DFT results

Formula, Symmetry, System, Method, Remark, Result, experiment
tetragonal InPt3, I4/mmm, +2.4% [110] uniaxial strain, r²SCAN, -, "density of states within about 0.2 eV of the Fermi level 0.831 states/eV per atom; mean Fermi velocity 3.495 10⁵ m/s; energy relative to the unstrained cell 3.465 meV/atom; uniaxial stress, positive in tension 2.589 GPa", -
hexagonal AlCu2Ta, P6_3/mmc, -, HSE03, -, density of states within about 0.2 eV of the Fermi level 0.209 states/eV per atom, -
hexagonal CoCrGe, P6_3/mmc, -, PBEsol+SOC, -, "density of states within about 0.2 eV of the Fermi level 1.019 states/eV per atom; largest spin moment on one atom 1.718 μB; largest orbital moment on one atom, in size 0.027 μB", -
tetragonal CoFeMn2C4, I-4, -3.6% [001] uniaxial strain, SOGGA, -, density of states within about 0.2 eV of the Fermi level 0.463 states/eV per atom; spin polarisation near the Fermi level -83.72 %; largest spin moment on one atom 0.701 μB, -
rhombohedral GeSb, R3m, -, mBEEF, -, density of states within about 0.2 eV of the Fermi level 0.063 states/eV per atom, -
cubic PdRhV6, Pm-3, -, HSE, -, density of states within about 0.2 eV of the Fermi level 0.796 states/eV per atom; shear modulus (Hill average) 110.6 GPa; Young's modulus (Hill average) 286.7 GPa; elastic constant C11 438.4 GPa; elastic constant C12 132.8 GPa; elastic constant C44 88.87 GPa, -
rock-salt CoO, Fm-3m, (110) in-plane biaxial strain of -1.6%, SOGGA, not the ground state, "density of states within about 0.2 eV of the Fermi level 1.862 states/eV per atom; mean Fermi velocity 1.442 10⁵ m/s; spin polarisation near the Fermi level -70.22 %; largest spin moment on one atom 2.400 μB; energy relative to the unstrained cell -1.878 meV/atom; mean in-plane stress, positive in tension 0.805 GPa", "unstrained CoO (rock salt, Fm-3m): ordered moment 3.8 μB (for Co)"
rhombohedral GaInZr4C2, R-3m, -, vdW-DF, -, density of states within about 0.2 eV of the Fermi level 0.341 states/eV per atom, -
BaLa2Ir, R-3m, on the lattice of BaLa2Co, vdW-DF-cx, -, density of states within about 0.2 eV of the Fermi level 0.963 states/eV per atom; mean Fermi velocity 3.201 10⁵ m/s, -
tetragonal Mn4Ta2GeSi, P4/mmm, constrained to the V2Mn4GeSi lattice, GGA-PBEsol, -, density of states within about 0.2 eV of the Fermi level 0.811 states/eV per atom; shear modulus (Hill average) 153.0 GPa; Young's modulus (Hill average) 405.2 GPa; elastic constant C11 586.7 GPa; elastic constant C12 269.4 GPa; elastic constant C13 277.6 GPa, -
MnCo2Ge, Fm-3m, -1.6% biaxial strain in the (001) plane, r²SCAN, -, "density of states within about 0.2 eV of the Fermi level 0.312 states/eV per atom; mean Fermi velocity 5.427 10⁵ m/s; spin polarisation near the Fermi level 80.69 %; largest spin moment on one atom 3.233 μB; energy relative to the unstrained cell 5.496 meV/atom; mean in-plane stress, positive in tension -4.640 GPa", "unstrained MnCo2Ge (Fm-3m): ordered moment 3.61 μB (for Mn, spin moment, neutron scattering)"
NpCuSbO, P4/nmm, -, GGA-PBEsol, -, density of states within about 0.2 eV of the Fermi level 1.517 states/eV per atom; spin polarisation near the Fermi level 87.72 %; largest spin moment on one atom 3.437 μB, -
orthorhombic Sn2Rh3CoSc2, Fmmm, -, HSE12s, -, density of states within about 0.2 eV of the Fermi level 0.375 states/eV per atom, -
Sc4NiPt2Pd, R-3m, -, MVS, -, density of states within about 0.2 eV of the Fermi level 0.637 states/eV per atom, -
Pt6ZnSb, P4/mmm, +2.4% biaxial strain in the (001) plane, LDA, -, density of states within about 0.2 eV of the Fermi level 0.590 states/eV per atom, -
cubic AlCo2Mn, Fm-3m, (001) in-plane biaxial strain of -0.75%, TASK, -, density of states within about 0.2 eV of the Fermi level 0.672 states/eV per atom; mean Fermi velocity 3.151 10⁵ m/s; spin polarisation near the Fermi level -34.64 %; largest spin moment on one atom 3.287 μB, -
tetragonal CoPdSr2Si2, P-4m2, -, r²SCAN, -, density of states within about 0.2 eV of the Fermi level 0.528 states/eV per atom; spin polarisation near the Fermi level 7.17 %; largest spin moment on one atom 1.038 μB, -
rhombohedral CuYO3, R-3c, -, MS-B86bl, -, density of states within about 0.2 eV of the Fermi level 0.241 states/eV per atom, -
SrSi6, P4/mmm, -, LDA, -, density of states within about 0.2 eV of the Fermi level 0.544 states/eV per atom, -
Hg2Mg2STe3, Pmmm, -, GAM, -, density of states within about 0.2 eV of the Fermi level 0.318 states/eV per atom, -
hexagonal AlCuMg2, P6_3/mmc, -, HSE12, -, density of states within about 0.2 eV of the Fermi level 0.219 states/eV per atom, -
orthorhombic SnLa, Cmcm, +3% [100]/[010] shear strain, r²SCAN+SOC, -, density of states within about 0.2 eV of the Fermi level 0.750 states/eV per atom; mean Fermi velocity 3.451 10⁵ m/s, -
tetragonal Al4CuRu, P4/mmm, (001) in-plane biaxial strain of +1.5%, MS2, -, density of states within about 0.2 eV of the Fermi level 0.439 states/eV per atom, -
trigonal BiGaSe2Te, P3m1, (0001) in-plane biaxial strain of +0.8%, LDA, -, "density of states within about 0.2 eV of the Fermi level 0.108 states/eV per atom; energy relative to the unstrained cell 0.903 meV/atom; mean in-plane stress, positive in tension 0.753 GPa", -